crystal; case; method; remark; passivation reaction energy (negative if exothermic) exchanging atoms with α-rhombohedral B and Si (Fermi level at mid-gap of Si0.75Ge0.25) [eV]
SiO2/Si0.75Ge0.25(110) strained to Si; Si dangling bond (backed by three Si, a centre of the Pb family) with B in place of the Si near the interface, 0.8 Å from interface 2 on the Si0.75Ge0.25 side; r2SCAN; "one site in one model; not checked against measurements"; 0.11